First-principles data

Calculations on N trapped at a vacancy of Si in IrSi (No. 62) (N next to 4 Ir, host Ir displaced off the lattice sites, including the vacancy's formation, N taken from NH3 with release of H2, removed Si referred to the pure element) with r2SCAN+rVV10 on rescaled r2SCAN geometries (remark: not checked against measurements) yield a solution energy (without zero-point energy) of 5.20 eV and a solution energy (with zero-point energy from r2SCAN) of 4.79 eV.
With HSE06 + transition-state theory with a kT/h prefactor, we obtain for a single O vacancy in the near-interface region of an amorphous Al2O3/(-201)-oriented β-Ga2O3 structure (1.1 Å into the β-Ga2O3 from interface 1, total charge +1, reaction: H in the O vacancy → the vacancy + H on a nearby anion) (remark: one path at one site in one model; the products have a lower arrangement; not checked against measurements) a log10 of the zero-point-corrected reverse rate per second (at 125 °C) of 9.9 and a log10 of the zero-point-corrected reverse rate per second (at 400 °C) of 11.4.
Calculations on a Ga atom (with a share of the trapped electrons; neighbours O at 1.88, 1.97 and 2.02 Å; H at 1.71 Å; nearest metal In at 2.59 Å; 1.71 Å from the defect) at an O vacancy holding one H (charge -1; as H on metal; the missing O was bonded to 3 Ga; nearest metals Ga at 1.8 Å, Ga at 1.9 Å, Ga at 2.2 Å, Ga at 3.3 Å and Ga at 3.9 Å) in a-InGaO (In:Ga = 1:5) with r2SCAN (remark: not checked against measurements; a learned potential made the glass; metals trap two of the electrons, and in HSE06 such forms are almost never as stable as charge +1; without the cell's charged background, about 0.2 eV higher per unit of positive charge; with the core hole its sign may differ) yield an initial-state Ga 1s binding-energy shift (relative to its element's mean in the defect-free film) of 0.17 eV and an initial-state Ga 1s binding-energy shift (relative to the same atom without the defect) of 0.43 eV.
With r2SCAN, we obtain for an O atom (bonded to 1 Ga and 2 Zn at 1.83 to 2.00 Å) in a-GaZnO (Ga:Zn = 1:5) (defect-free, quenched sample 2) (remark: such values missed their lab check; a learned potential made the glass) a quadrupole coupling C_Q of ¹⁷O of 4.93 MHz and a field-gradient asymmetry η of 0.66.
Calculations on an O atom (neighbours Zn at 1.85 Å (which has 4 O), In at 2.11 Å (4 O), In at 2.15 Å (6 O); 2.87 Å from the defect) at an O vacancy (charge +1; the missing O was bonded to 2 In and 1 Ga; nearest metals In at 1.9 Å, In at 2.2 Å, Ga at 2.9 Å, Ga at 3.2 Å and Zn at 3.2 Å) in low-density amorphous InGaZnO4 (5.53 g/cm³) with HSE06 on r2SCAN geometries (remark: a learned potential made the glass; this form is never the stable one in HSE06) yield a net s spin on the atom (in its PAW sphere) of 0.007 electrons and a net p spin on the atom (in its PAW sphere) of 0.063 electrons.
With RPBE//r2SCAN+rVV10, we obtain for the etch step (*O)3Si(CF3) + HF(g) → (*O)3SiF + CHF3(g) (HF replacing CF3) on α-cristobalite SiO2(101) at a single-silanol coverage of 4.9 groups/nm² (1.63 nm² cell) (remark: r2SCAN+rVV10 missed its lab check on barriers) an activation barrier (from the adsorbed state) of 2.45 eV, a transition-state energy (relative to the separated reactants) of 2.04 eV and a reverse barrier (from the adsorbed products) of 3.94 eV.
Calculations on migration of the Cl_O–V_O pair in m-ZrO2 (path: the lowest for long-range travel within one plane, charge +3) with HSE06 (remark: not checked against measurements) yield a migration barrier of 1.94 eV.
With r2SCAN-D4//ωB97X-D3(BJ), we obtain for the vapor-phase conversion of Hf(CH3O)4 and Si2H6 into HfH(CH3O)3 and CH3OSiH2SiH3 by exchange of ligands (remark: not checked against measurements) a reaction enthalpy at 298 K of 84.5 kJ/mol.
Calculations on pseudomorphic Mo on bare cubic TaN(100) with r2SCAN+rVV10 (remark: this method missed its lab check on wetting; depends on the slab's thickness, as the crystal is unstable; a soft, vacancy-free slab, unlike the real crystal; the slab's layers can slide, which moves energies by 0.2 eV) yield an energy per atom to add monolayer 1 from the unstrained bulk metal (negative if it wets) of 1.19 eV, a change in surface energy from the first monolayer, against the bulk metal of 1.99 J/m² and a binding energy per atom of the first monolayer against free atoms (positive if bound) of 4.79 eV.
Calculations on a neutral Te atom on Si's site in H/Si(110) (1.25 nm² cell) with HSE06-D3(BJ)//r2SCAN+rVV10 (remark: r2SCAN+rVV10 missed its lab check; includes a rearrangement of the surface) yield a segregation energy from the sixth atomic layer to the second atomic layer (negative if favourable) of -0.20 eV.
Calculations on dissociation of adsorbed cyclo[C(CHCH)CCHCHCHCH] into cyclo[C(CHCH)CCCHCHCH]* and H* on Mo(321) with optB88-vdW//rev-vdW-DF2 (remark: the same calculation in rev-vdW-DF2 missed its lab check) yield an activation barrier from the adsorbed reactant of 0.18 eV.
Calculations on the Cr_i-B_Si complex in Si (charge 0, spin 5/2, about C3v symmetry, nucleus: Si with 4 Si at 2.34 to 2.36 Å, 4.81 Å from the atom with the most spin, mean of 3 alike) with PBEsol on HSE06 geometries (remark: the isotropic part lacks core polarization) yield an isotropic ²⁹Si hyperfine coupling a of -4.76 MHz and an axial ²⁹Si hyperfine coupling b (A∥ = a + 2b) of -0.57 MHz.
With dielectric-dependent range-separated hybrid r2SCAN, we obtain for a vacancy of B beside a vacancy of N in free-standing monolayer h-BN a most stable charge with Fermi level in mid gap of 0.00 e, a highest stable charge of 1 e and a lowest stable charge of -2 e.
With HSE06 on r2SCAN geometries, we obtain for an O atom (bonded to 3 Zn; to 1 Ga and 3 Zn without the defect; 2.40 Å from the defect) at an O vacancy (charge +2; the missing O was bonded to 2 Ga and 2 Zn; nearest metals Ga at 1.8 Å, Zn at 2.3 Å, Zn at 2.6 Å, Ga at 2.6 Å and Zn at 3.0 Å) in a-GaZnO (Ga:Zn = 2:1) (remark: such values missed their lab check; a learned potential made the glass; includes a lasting rearrangement of the glass) a quadrupole coupling C_Q of ¹⁷O of 5.26 MHz.
With rev-vdW-DF2, we obtain for the surface reaction Ru(cyclo[C(CH2CH2)CHCHCHCHCH])_ads → Ru_ads + cyclo[C(CH2CH2)CHCHCHCHCH]_ads on Ru(10-15) (remark: this method puts whole depositions too far uphill) a reaction energy (each species adsorbed separately) of 0.23 eV.
Calculations on the V_Si-C_Si complex in zinc blende SiGe (an ordered alloy, net spin 1 μB at charge -1 and 0 μB at charge -2) with r2SCAN (remark: the spin is unsure; the same atoms are lower as another defect; from an extrapolated curve; such barriers missed their lab check, and real ones can be far lower) yield a classical capture barrier from the configuration-coordinate curves (electron capture at charge -1) of 0.03 eV and a classical capture barrier from the configuration-coordinate curves (hole capture at charge -2) of 0.67 eV.
With r2SCAN+rVV10, we obtain for acetylacetone (enol) adsorbed on TiN(111), with a full layer of O in the places of the next N (coverage 1.08 per nm², intact) (remark: an idealized termination; at best metastable, as a reacted form is lower in r2SCAN+rVV10; a bond of the surface opens) a shortest bond from adsorbate O to surface Ti of 1.91 Å, a shortest hydrogen bond (O-H···O, from the adsorbate's H to the acceptor) of 1.77 Å, a largest change in C-O bond length on adsorption of 0.041 Å, a largest change in O-H bond length on adsorption of -0.037 Å and a largest change in C-C bond length on adsorption of -0.033 Å.
Calculations on a Zn atom (neighbours O at 1.92, 1.95 and 2.33 Å; H at 1.65 Å; nearest metal Zn at 2.90 Å; 1.65 Å from the defect) at an O vacancy holding one H (charge 0; as H on metal; the missing O was bonded to 1 In, 1 Ga and 1 Zn; nearest metals Zn at 1.8 Å, Ga at 1.8 Å, In at 2.5 Å, Ga at 3.1 Å and Zn at 3.2 Å) in amorphous multicomponent oxide with In, Ga and Zn cations in a mole ratio of 1:3:2 with r2SCAN (remark: a learned potential made the glass; this form is never the stable one in HSE06) yield a net s spin on the atom (in its PAW sphere) of -0.002 electrons, a net p spin on the atom (in its PAW sphere) of 0.012 electrons and a net d spin on the atom (in its PAW sphere) of 0.015 electrons.
With RPBE//rev-vdW-DF2, we obtain for RhF5 (P21/c) (remark: not checked against measurements; open d shells are described poorly without a U) an energy of formation of -1.3 eV per atom.
Calculations on a vacancy of Se beside a vacancy of Se across the layer in free-standing monolayer 1T-ZrSe2 with HSE06 (remark: a further charge may be stable) yield a most stable charge with Fermi level in mid gap of 2 e, a highest stable charge of 2 e and a lowest stable charge of 0.00 e.
Calculations on Zn and Zr co-doped wurtzite AlN (8.33% and 8.33% of cation sites, respectively) (stress-free, one quasi-random Al40Zn4Zr4N48 cell, uniform polarization reversal through the layered hexagonal structure) with r2SCAN+rVV10 (remark: this method missed its lab check; real films switch at far lower fields) yield an intrinsic coercive field from the path's steepest slope (forward) of 24.7 MV/cm and an intrinsic coercive field from the path's steepest slope (backward) of 24.6 MV/cm.
With harmonic transition-state theory on RPBE//rev-vdW-DF2, we obtain for the reaction BH2N(CH3)2* → N(CH3)2* + BH2* on W(110) (remark: the barrier may be too low, as DFT didn't follow the whole path) a log10 of the forward rate constant in s⁻¹ (200 °C) of 3.3, a log10 of the forward rate constant in s⁻¹ (300 °C) of 5.2, a log10 of the forward rate constant in s⁻¹ (400 °C) of 6.6, a log10 of the backward rate constant in s⁻¹ (300 °C, per site at unit coverages) of 6.4 and a log10 of the reaction probability per collision from the gas (300 °C) of -0.1.
Calculations on antipolar Pbca-ZrO2 with 6.25% of the host cations replaced by magnesium and 3.12% of the oxygen sites left vacant to compensate (stress-free, one quasi-random Zr30Mg2O62 cell) with LDA (remark: not checked against measurements) yield a shortest edge of the pseudocubic cell of 4.992 Å, a middle edge of the pseudocubic cell of 5.057 Å and a longest edge of the pseudocubic cell of 5.165 Å.
With optB88-vdW//rev-vdW-DF2, we obtain for NH3* → NH2* + H* on Si-terminated HfSi(210) (b < c < a) (remark: not checked against measurements) a reaction energy (each species adsorbed separately) of 0.23 eV.
With DD-RSH-CAM, we obtain for Zn_Al in Al7BN8 (No. 8) (an ordered alloy, on the 4b site with 4 N neighbours at a mean 1.90 Å) (remark: a charge may not be stable; the carriers may be the host's own; this method missed its lab check) a transition level above valence band (-1/-3) of 5.66 eV and a transition level below conduction band (-1/-3) of 0.25 eV.
Calculations on a Zn atom (bonded to 4 O; 3.47 Å from the defect) at an O vacancy holding two H (charge +2; as one H on metal and a hydroxyl; the missing O was bonded to 2 In and 2 Zn; nearest metals In at 2.2 Å, In at 2.6 Å, Zn at 2.7 Å, Zn at 3.0 Å and In at 3.8 Å) in amorphous multicomponent oxide with In, Ga and Zn cations in a mole ratio of 2:1:2 with r2SCAN (remark: not checked against measurements; a learned potential made the glass; the structure isn't a minimum in HSE06; without the cell's charged background, about 0.2 eV higher per unit of positive charge; with the core hole its sign may differ) yield an initial-state Zn 1s binding-energy shift (relative to its element's mean in the defect-free film) of -0.36 eV and an initial-state Zn 1s binding-energy shift (relative to the same atom without the defect) of 0.19 eV.
With r2SCAN ΔSCF on r2SCAN+rVV10 geometries, we obtain for an O atom (in OH; bonded to H, and to Si of the surface; donating an H bond to N) of reacted H2O (split into OH (on Si) and H (on N)) on clean β-Si3N4(0001) surface (coverage 0.67 per nm²) (remark: its lab check passed, but had no case like this; the surface is metastable, as it has a lower form; other products may be lower) a core-level O 1s binding energy (from the vacuum level of the adsorbate-free surface, calibrated to one measured line) of 537.04 eV.
Calculations on the gas-phase dissociative ionization e⁻ + B(OEt) → B⁺ + OEt + 2 e⁻ with PBE0-D3(BJ)//ωB97X-D3(BJ) (remark: not checked against measurements; a structure keeps a stray imaginary mode) yield a thermochemical threshold energy at 0 K of 14.73 eV.
Calculations on the gas-phase reaction YCl3(AsH3) → YCl3 + AsH3 with a collision-limit estimate on ωB97M-V//PBE0-D3(BJ) (remark: not checked against measurements) yield a log10 of an upper bound on the high-pressure rate constant in s⁻¹ (200 °C) of 9.2, a log10 of an upper bound on the high-pressure rate constant in s⁻¹ (300 °C) of 10.5 and a log10 of an upper bound on the high-pressure rate constant in s⁻¹ (400 °C) of 11.4.
Calculations on a vacancy on B's site in zinc blende BP (No. 216) (charge -3, no free-carrier scattering, 1e20 defects/cm³) with PBEsol (partly with r2SCAN force constants) + T-matrix and Boltzmann transport (remark: the same calculation in r2SCAN missed its lab check on dopants that give free carriers; from a small supercell, whose images affect the defect strongly; a lower structure may have been missed; this charge state may not be the stable one) yield a reduction of the lattice thermal conductivity at 300 K of 67 % and an added thermal resistivity at 300 K of 4.1 m K/kW.
Calculations on silicon-site vanadium in 4H-SiC (4H polytype, quasi-cubic (k) Si site, charge +1, no free-carrier scattering, 1e20 defects/cm³) with r2SCAN + T-matrix and Boltzmann transport (remark: this method missed its lab check on dopants that give free carriers; the defect's scattering is probably a little low) yield a mean phonon-defect scattering rate (2 THz) of 0.18 ns⁻¹, a mean phonon-defect scattering rate (3 THz) of 0.97 ns⁻¹, a mean phonon-defect scattering rate (4 THz) of 3.6 ns⁻¹, a mean phonon-defect scattering rate (6 THz) of 56 ns⁻¹, a mean phonon-defect scattering rate (8 THz) of 130 ns⁻¹ and a mean phonon-defect scattering rate (12 THz) of 62 ns⁻¹.
Calculations on the gas-phase reaction Mo(cyclo[CH2CHCHCHCHCHCH])(CO)2 + HOSiH2OSiH2OH → MoH(cyclo[CH2CHCHCHCHCHCH])(OSiH2OSiH2OH)(CO)2 (second reactant: a molecular model of a pair of neighbouring silanols; surface modeled: silica) with ωB97M-V//ωB97X-D3(BJ) yield a Eckart tunneling factor at the highest transition state (100 °C) of 1, a Eckart tunneling factor at the highest transition state (200 °C) of 1, a Eckart tunneling factor at the highest transition state (300 °C) of 1 and a Eckart tunneling factor at the highest transition state (400 °C) of 1.